{"formula": "α-PbO₂-type (TiO₂)_16 cell with Mg occupying 1 and Ta occupying 2 of the Ti positions", "case": "lowest arrangement found, stress-free", "xc": "GGA-PBEsol", "remark": "the same calculation in r2SCAN+rVV10 missed its lab check; the rutile cell can't hold a distortion that may lower it; these methods wrongly put other TiO2 phases below rutile; the α-PbO2-type cell's phonons weren't tested", "total-energy difference (this phase minus rutile) [meV per formula unit]": -19.5}
{"formula": "8-formula-unit anatase TiO₂ cell containing 1 substitutional Sc_Ti and 1 interstitial H_i", "case": "lowest arrangement found, stress-free", "xc": "HSE06 on r²SCAN+rVV10 geometries", "remark": "the same calculation in r2SCAN+rVV10 missed its lab check; these methods wrongly put other TiO2 phases below rutile", "total-energy difference (this phase minus rutile) [meV per formula unit]": -54.8}
{"formula": "anatase-type TiO₂ with Ti-site co-doping by 1 Y and 1 V per 8 formula units", "case": "lowest arrangement found, stress-free", "xc": "HSE06 on r²SCAN+rVV10 geometries", "remark": "the same calculation in r2SCAN+rVV10 missed its lab check; functionals give different forms of the rutile cell; these methods wrongly put other TiO2 phases below rutile", "total-energy difference (this phase minus rutile) [meV per formula unit]": -87.7}
{"formula": "brookite TiO2 with 1 Al for Ti and 1 Cl for O in 16 formula units", "case": "lowest arrangement found, stress-free", "xc": "GGA-PBEsol", "remark": "the same calculation in r2SCAN+rVV10 missed its lab check; the rutile cell can't hold a distortion that may lower it; these methods wrongly put other TiO2 phases below rutile; the brookite cell's phonons weren't tested", "total-energy difference (this phase minus rutile) [meV per formula unit]": -27.2}
{"formula": "anatase TiO2 with 1 Al for Ti and 1 Sb for Ti in 8 formula units", "case": "lowest arrangement found, stress-free", "xc": "HSE06 on r²SCAN+rVV10 geometries", "remark": "the same calculation in r2SCAN+rVV10 missed its lab check; these methods wrongly put other TiO2 phases below rutile", "total-energy difference (this phase minus rutile) [meV per formula unit]": -29.7}
{"formula": "α-PbO₂-type TiO₂ co-doped with 2 V on Ti sites and 2 N on O sites in 8 formula units", "case": "lowest arrangement found, stress-free", "xc": "GGA-PBEsol", "remark": "the same calculation in r2SCAN+rVV10 missed its lab check; these methods wrongly put other TiO2 phases below rutile; the α-PbO2-type cell's phonons weren't tested", "total-energy difference (this phase minus rutile) [meV per formula unit]": -2.9}
{"formula": "anatase TiO2 with 2 Ca for Ti and 2 O vacancies in 8 formula units", "case": "lowest arrangement found, stress-free", "xc": "r²SCAN+rVV10", "remark": "this method missed its lab check; the rutile cell is probably only metastable; the rutile cell is partly reconstructed; the anatase cell is probably only metastable; the anatase cell is partly reconstructed; these methods wrongly put other TiO2 phases below rutile", "total-energy difference (this phase minus rutile) [meV per formula unit]": -149.0}
{"formula": "anatase polymorph of TiO₂ with substitution of 1 Ti by Al and 1 O by F in every 16 formula units", "case": "lowest arrangement found, stress-free", "xc": "LDA", "remark": "the same calculation in r2SCAN+rVV10 missed its lab check; these methods wrongly put other TiO2 phases below rutile", "total-energy difference (this phase minus rutile) [meV per formula unit]": -15.4}
{"formula": "anatase cell of 8 TiO₂ units with Be occupying 1 of the Ti sites and 1 of the interstitial sites", "case": "lowest arrangement found, stress-free", "xc": "LDA", "remark": "the same calculation in r2SCAN+rVV10 missed its lab check; the rutile cell is partly reconstructed; these methods wrongly put other TiO2 phases below rutile", "total-energy difference (this phase minus rutile) [meV per formula unit]": 138.3}
{"formula": "anatase polymorph of TiO₂ with substitution of 1 Ti by Al and 1 O by Cl in every 8 formula units", "case": "lowest arrangement found, stress-free", "xc": "GGA-PBEsol", "remark": "the same calculation in r2SCAN+rVV10 missed its lab check; these methods wrongly put other TiO2 phases below rutile", "total-energy difference (this phase minus rutile) [meV per formula unit]": 5.3}
{"formula": "Ga-doped, O-deficient anatase TiO₂ (2 Ga_Ti + 1 V_O in 24 f.u.)", "case": "lowest arrangement found, stress-free", "xc": "HSE06 on r²SCAN+rVV10 geometries", "remark": "the same calculation in r2SCAN+rVV10 missed its lab check; these methods wrongly put other TiO2 phases below rutile", "total-energy difference (this phase minus rutile) [meV per formula unit]": -86.7}
{"formula": "anatase polymorph of TiO₂ with substitution of 1 Ti by Sb and 1 O by N in every 8 formula units", "case": "lowest arrangement found, stress-free", "xc": "HSE06 on r²SCAN+rVV10 geometries", "remark": "the same calculation in r2SCAN+rVV10 missed its lab check; these methods wrongly put other TiO2 phases below rutile", "total-energy difference (this phase minus rutile) [meV per formula unit]": -49.0}
{"formula": "α-PbO2-type TiO2 with 2 Zr for Ti in 8 formula units", "case": "one quasi-random cell, stress-free", "xc": "r²SCAN+rVV10", "remark": "this method missed its lab check; these methods wrongly put other TiO2 phases below rutile; the α-PbO2-type cell's phonons weren't tested", "total-energy difference (this phase minus rutile) [meV per formula unit]": -66.1}
{"formula": "16-formula-unit anatase TiO₂ cell containing 1 substitutional Al_Ti and 1 interstitial H_i", "case": "lowest arrangement found, stress-free", "xc": "GGA-PBEsol", "remark": "the same calculation in r2SCAN+rVV10 missed its lab check; the rutile cell can't hold a distortion that may lower it; these methods wrongly put other TiO2 phases below rutile", "total-energy difference (this phase minus rutile) [meV per formula unit]": -45.6}
{"formula": "anatase polymorph of TiO₂ with substitution of 2 Ti by Ga and 2 O by Cl in every 8 formula units", "case": "lowest arrangement found, stress-free", "xc": "GGA-PBEsol", "remark": "the same calculation in r2SCAN+rVV10 missed its lab check; the anatase cell is probably only metastable; these methods wrongly put other TiO2 phases below rutile", "total-energy difference (this phase minus rutile) [meV per formula unit]": -36.0}
{"formula": "α-PbO₂-type TiO₂ co-doped with 1 Gd on Ti sites and 1 F on O sites in 8 formula units", "case": "lowest arrangement found, stress-free", "xc": "LDA", "remark": "the same calculation in r2SCAN+rVV10 missed its lab check; the α-PbO2-type cell is partly reconstructed; these methods wrongly put other TiO2 phases below rutile; the α-PbO2-type cell's phonons weren't tested", "total-energy difference (this phase minus rutile) [meV per formula unit]": -62.3}
{"formula": "brookite TiO2 with 1 Al for Ti and 1 F for O in 8 formula units", "case": "lowest arrangement found, stress-free", "xc": "r²SCAN+rVV10", "remark": "this method missed its lab check; these methods wrongly put other TiO2 phases below rutile; the brookite cell's phonons weren't tested", "total-energy difference (this phase minus rutile) [meV per formula unit]": -8.9}
{"formula": "8-formula-unit anatase TiO₂ cell containing 2 substitutional Y_Ti and 2 interstitial Li_i", "case": "lowest arrangement found, stress-free", "xc": "HSE06 on r²SCAN+rVV10 geometries", "remark": "the same calculation in r2SCAN+rVV10 missed its lab check; the anatase cell is partly reconstructed; these methods wrongly put other TiO2 phases below rutile", "total-energy difference (this phase minus rutile) [meV per formula unit]": -86.0}
{"formula": "anatase TiO2 with 2 Dy for Ti and 1 O vacancy in 16 formula units", "case": "lowest arrangement found, stress-free", "xc": "r²SCAN+rVV10", "remark": "this method missed its lab check; the rutile cell is partly reconstructed; the rutile cell can't hold a distortion that may lower it; the anatase cell is probably only metastable; these methods wrongly put other TiO2 phases below rutile", "total-energy difference (this phase minus rutile) [meV per formula unit]": 6.1}
{"formula": "α-PbO₂-type (TiO₂)_16 cell with Al occupying 1 and Ta occupying 1 of the Ti positions", "case": "lowest arrangement found, stress-free", "xc": "HSE06 on r²SCAN+rVV10 geometries", "remark": "the same calculation in r2SCAN+rVV10 missed its lab check; these methods wrongly put other TiO2 phases below rutile; the α-PbO2-type cell's phonons weren't tested", "total-energy difference (this phase minus rutile) [meV per formula unit]": -0.8}
{"formula": "anatase TiO2 with 1 Mg for Ti and 2 F for O in 16 formula units", "case": "lowest arrangement found, stress-free", "xc": "LDA", "remark": "the same calculation in r2SCAN+rVV10 missed its lab check; these methods wrongly put other TiO2 phases below rutile", "total-energy difference (this phase minus rutile) [meV per formula unit]": -8.9}
{"formula": "α-PbO₂-type (TiO₂)_8 cell with Mg occupying 1 and Sb occupying 2 of the Ti positions", "case": "lowest arrangement found, stress-free", "xc": "HSE06 on r²SCAN+rVV10 geometries", "remark": "the same calculation in r2SCAN+rVV10 missed its lab check; these methods wrongly put other TiO2 phases below rutile; the α-PbO2-type cell's phonons weren't tested", "total-energy difference (this phase minus rutile) [meV per formula unit]": 12.1}
{"formula": "Bi-doped, O-deficient anatase TiO₂ (2 Bi_Ti + 1 V_O in 12 f.u.)", "case": "lowest arrangement found, stress-free", "xc": "r²SCAN+rVV10", "remark": "this method missed its lab check; the rutile cell is partly reconstructed; the rutile cell can't hold a distortion that may lower it; the anatase cell is partly reconstructed; these methods wrongly put other TiO2 phases below rutile", "total-energy difference (this phase minus rutile) [meV per formula unit]": -51.5}
{"formula": "8-formula-unit cell of brookite TiO₂ with 2 Hf substituted for Ti", "case": "one quasi-random cell, stress-free", "xc": "r²SCAN+rVV10", "remark": "this method missed its lab check; these methods wrongly put other TiO2 phases below rutile; the brookite cell's phonons weren't tested", "total-energy difference (this phase minus rutile) [meV per formula unit]": -21.4}